compound, system, method, remark, result
"free-standing HfO₂ slab (parent phase: monoclinic P21/c, orientation: (111), cation layers: 5)", each surface carrying 3 added NH₃ per 49 Å², LDA on r²SCAN+rVV10 geometries, not checked against measurements; sensitive to the arrangement of H, absolute difference in E_vac between the top and bottom surfaces 0.01 eV
"t-ZrO₂ (001) slab in vacuum (P42/nmc, 6 cation layers)", "indexing cell 3.6 Å × 3.6 Å × 5.2 Å, HCl uptake of 2 per 26 Å² per side", r²SCAN+rVV10, not checked against measurements; sensitive to the arrangement of H, "absolute difference in E_vac between the top and bottom surfaces 0.00 eV; change in ionization potential relative to the bare film (from the bulk VBM, averaged over both surfaces) 1.10 eV"
"free-standing Hf₀.₅Zr₀.₅O₂ slab (parent phase: monoclinic P21/c, orientation: (100), cation layers: 6)", "alternately stacked Hf and Zr planes, NH replacing O at a coverage of 2 per 27 Å² cell on each face", PBEsol on r²SCAN+rVV10 geometries, not checked against measurements; sensitive to the arrangement of H, absolute difference in E_vac between the top and bottom surfaces 0.00 eV
"substrate-free brookite-type TiO₂ film ((100) orientation, 6 cation layers)", "indexing cell 9.2 Å × 5.4 Å × 5.1 Å, HF uptake of 3 per 28 Å² per side", r²SCAN on r²SCAN+rVV10 geometries, not checked against measurements; some molecules are loosely bound and turn easily; sensitive to the arrangement of H, absolute difference in E_vac between the top and bottom surfaces 0.01 eV